| Compound | Space group | System | Method | Result |
|---|---|---|---|---|
| tetragonal Ba1 O6 Sr1 Ti2 | No. 99 | nickel substituting for titanium (Ni_{Ti}) (site 1 of 2), on 1 of 8 sublattice sites | GGA-PBEsol | lattice constant a 3.919 Å; lattice constant c 7.888 Å; mean distance from the doped site to its 6 nearest neighbours 1.921 Å; change in volume per atom -1.548 % |
| rhombohedral Hf1 N4 Ti3 | No. 166 | tungsten substituting for titanium (W_{Ti}) (site 2 of 2), on 1 of 12 sublattice sites | GGA-PBE | lattice constant a 3.072 Å; lattice constant c 29.88 Å; mean distance from the doped site to its 6 nearest neighbours 2.182 Å; change in volume per atom 0.287 % |
| Ga7P6As | Cm | - | GGA-PBE | lattice constant a 6.782 Å; lattice constant b 27.41 Å; lattice constant c 3.919 Å |
| trigonal C5 Si4 Sn1 | No. 156 | nitrogen substituting for carbon (N_{C}) (site 4 of 5), on 1 of 15 sublattice sites | GGA-PBE | lattice constant a 3.190 Å; lattice constant c 13.09 Å; mean distance from the doped site to its 4 nearest neighbours 1.952 Å; change in volume per atom -0.611 % |
| wurtzite-derived MgGeN2 | - | sulfur substituting for nitrogen (S_{N}) (site 1 of 2), on 1 of 16 sublattice sites | GGA-PBEsol | lattice constant a 5.634 Å; lattice constant b 6.711 Å; lattice constant c 5.256 Å; mean distance from the doped site to its 4 nearest neighbours 2.359 Å; change in volume per atom 5.332 % |
| trigonal Al1 N2 W1 | No. 156 | - | GGA-PBEsol | lattice constant a 2.972 Å; lattice constant c 5.771 Å; density 8.986 g/cm³; mean distance to the nearest neighbour 1.895 Å; shortest distance between two atoms 1.841 Å |
| ZrPtSi | F-43m | Nb substituting for Zr, 1 in 8 | GGA-PBE | lattice constant a 6.114 Å; mean distance from the doped site to its 4 nearest neighbours 2.581 Å; change in volume per atom -0.770 % |
| orthorhombic Ge2 N4 Sn1 | No. 74 | - | GGA-PBE | lattice constant a 6.068 Å; lattice constant b 6.110 Å; lattice constant c 8.589 Å |